DFT results

Calculations on rhombohedral potassium hexafluoroarsenate (KAsF₆) [No. 148] with r²SCAN yield a wavenumber ν̃ of the most intense IR line of 674 cm-1, an IR intensity of the most intense mode of 618 km/mol, a sum of infrared (IR) band intensities of 1448 km/mol and a maximum polar-mode LO frequency ω_LO of 734 cm-1.
Calculations on monoclinic vanadium pentoxide (V₂O₅) [No. 12] with r²SCAN yield a wavenumber ν̃ of the most intense IR line of 497 cm-1, an IR intensity of the most intense mode of 3915 km/mol, a sum of infrared (IR) band intensities of 11973 km/mol and a maximum polar-mode LO frequency ω_LO of 1108 cm-1.
With r2SCAN+rVV10 and r2SCAN, we obtain for orthorhombic Ca₂ZnBiSb (calcium zinc bismuth antimonide) [No. 36] a wavenumber ν̃ of the most intense IR line of 163 cm-1, an IR intensity of the most intense mode of 304 km/mol, a sum of infrared (IR) band intensities of 1340 km/mol and a maximum polar-mode LO frequency ω_LO of 245 cm-1.
With r2SCAN+rVV10 and HSE06, we obtain for triclinic silver(II) triflate (AgC₂S₂O₆F₆) [No. 2] a wavenumber ν̃ of the most intense IR line of 1103 cm-1, an IR intensity of the most intense mode of 2464 km/mol, a sum of infrared (IR) band intensities of 8628 km/mol and a maximum polar-mode LO frequency ω_LO of 1317 cm-1.
Calculations on cubic silver tetracyanoborate (AgBC₄N₄) [No. 215] with r²SCAN yield a wavenumber ν̃ of the most intense IR line of 957 cm-1, an IR intensity of the most intense mode of 446 km/mol, a sum of infrared (IR) band intensities of 566 km/mol and a maximum polar-mode LO frequency ω_LO of 2314 cm-1.
Calculations on triclinic Ti₂O(PO₄)₂·2H₂O [No. 2] with r²SCAN yield a wavenumber ν̃ of the most intense IR line of 965 cm-1, an IR intensity of the most intense mode of 3459 km/mol, a sum of infrared (IR) band intensities of 26557 km/mol and a maximum polar-mode LO frequency ω_LO of 3715 cm-1.
Calculations on monoclinic N2 Si1 Sr1 [No. 14] with r²SCAN yield a wavenumber ν̃ of the most intense IR line of 973 cm-1, an IR intensity of the most intense mode of 1005 km/mol, a sum of infrared (IR) band intensities of 4221 km/mol and a maximum polar-mode LO frequency ω_LO of 1087 cm-1.
Calculations on tetragonal Li₂CaHfF₈ (lithium calcium hafnium fluoride) [No. 82] with r²SCAN yield a wavenumber ν̃ of the most intense IR line of 448 cm-1, an IR intensity of the most intense mode of 931 km/mol, a sum of infrared (IR) band intensities of 3556 km/mol and a maximum polar-mode LO frequency ω_LO of 602 cm-1.
Calculations on trigonal BaCaNiF₆ (barium calcium nickel fluoride) [No. 163] with r2SCAN+U and HSE06 yield a wavenumber ν̃ of the most intense IR line of 343 cm-1, an IR intensity of the most intense mode of 1125 km/mol, a sum of infrared (IR) band intensities of 2077 km/mol and a maximum polar-mode LO frequency ω_LO of 475 cm-1.
Calculations on monoclinic Al2 O6 Sr1 Te1 [No. 15] with r²SCAN yield a wavenumber ν̃ of the most intense IR line of 723 cm-1, an IR intensity of the most intense mode of 1725 km/mol, a sum of infrared (IR) band intensities of 7160 km/mol and a maximum polar-mode LO frequency ω_LO of 893 cm-1.
With r²SCAN, we obtain for rhombohedral CaIn₂TiO₆ (calcium indium titanium oxide) [No. 146] a wavenumber ν̃ of the most intense IR line of 415 cm-1, an IR intensity of the most intense mode of 2971 km/mol, a sum of infrared (IR) band intensities of 9949 km/mol and a maximum polar-mode LO frequency ω_LO of 675 cm-1.
Calculations on monoclinic Fe1 O10 P2 Ti2 [No. 14] with r2SCAN+U and HSE06 yield a wavenumber ν̃ of the most intense IR line of 657 cm-1, an IR intensity of the most intense mode of 3582 km/mol, a sum of infrared (IR) band intensities of 20155 km/mol and a maximum polar-mode LO frequency ω_LO of 1223 cm-1.
With r2SCAN+U and HSE06, we obtain for monoclinic Co1 O5 Sb1 Sr1 [No. 15] a wavenumber ν̃ of the most intense IR line of 627 cm-1, an IR intensity of the most intense mode of 953 km/mol, a sum of infrared (IR) band intensities of 7006 km/mol and a maximum polar-mode LO frequency ω_LO of 819 cm-1.
With r²SCAN, we obtain for trigonal Al1 In1 O6 Te1 [No. 163] a wavenumber ν̃ of the most intense IR line of 556 cm-1, an IR intensity of the most intense mode of 2644 km/mol, a sum of infrared (IR) band intensities of 6378 km/mol and a maximum polar-mode LO frequency ω_LO of 786 cm-1.
With r2SCAN+rVV10 and r2SCAN, we obtain for tetragonal SrGaAlTe₄ (strontium gallium aluminum telluride) [No. 125] a wavenumber ν̃ of the most intense IR line of 287 cm-1, an IR intensity of the most intense mode of 467 km/mol, a sum of infrared (IR) band intensities of 1733 km/mol and a maximum polar-mode LO frequency ω_LO of 352 cm-1.
Calculations on α-CaAlF5 [C2/c] with r²SCAN yield a wavenumber ν̃ of the most intense IR line of 678 cm-1, an IR intensity of the most intense mode of 566 km/mol, a sum of infrared (IR) band intensities of 2290 km/mol and a maximum polar-mode LO frequency ω_LO of 800 cm-1.
With r²SCAN, we obtain for MgSiP2 [Pna21] a wavenumber ν̃ of the most intense IR line of 493 cm-1, an IR intensity of the most intense mode of 452 km/mol, a sum of infrared (IR) band intensities of 1910 km/mol and a maximum polar-mode LO frequency ω_LO of 532 cm-1.
With r²SCAN, we obtain for monoclinic BaGaTaO₅ (barium gallium tantalum oxide) [No. 15] a wavenumber ν̃ of the most intense IR line of 534 cm-1, an IR intensity of the most intense mode of 1617 km/mol, a sum of infrared (IR) band intensities of 9411 km/mol and a maximum polar-mode LO frequency ω_LO of 775 cm-1.
Calculations on SnF4 [I41/amd] with r²SCAN yield a wavenumber ν̃ of the most intense IR line of 499 cm-1, an IR intensity of the most intense mode of 538 km/mol, a sum of infrared (IR) band intensities of 1178 km/mol and a maximum polar-mode LO frequency ω_LO of 597 cm-1.
Calculations on Ba2SrY2Cu2PtO10 [C2/m] with r2SCAN and HSE06 yield a wavenumber ν̃ of the most intense IR line of 577 cm-1, an IR intensity of the most intense mode of 2023 km/mol, a sum of infrared (IR) band intensities of 11206 km/mol and a maximum polar-mode LO frequency ω_LO of 681 cm-1.
Calculations on BaBi2F8 [C2/m] with r²SCAN yield a wavenumber ν̃ of the most intense IR line of 92 cm-1, an IR intensity of the most intense mode of 780 km/mol, a sum of infrared (IR) band intensities of 4137 km/mol and a maximum polar-mode LO frequency ω_LO of 431 cm-1.
Calculations on NaMg(SO4)F·2H2O [P21/m] with r²SCAN yield a wavenumber ν̃ of the most intense IR line of 3603 cm-1, an IR intensity of the most intense mode of 1538 km/mol, a sum of infrared (IR) band intensities of 9464 km/mol and a maximum polar-mode LO frequency ω_LO of 3639 cm-1.
Calculations on AlTi2O5 [Cmcm] with PBEsol+U yield a wavenumber ν̃ of the most intense IR line of 464 cm-1, an IR intensity of the most intense mode of 3043 km/mol, a sum of infrared (IR) band intensities of 9375 km/mol and a maximum polar-mode LO frequency ω_LO of 860 cm-1.
With r²SCAN, we obtain for monoclinic NdEr₃S₆ (neodymium erbium sulfide) [No. 11] a wavenumber ν̃ of the most intense IR line of 187 cm-1, an IR intensity of the most intense mode of 1503 km/mol, a sum of infrared (IR) band intensities of 4854 km/mol and a maximum polar-mode LO frequency ω_LO of 354 cm-1.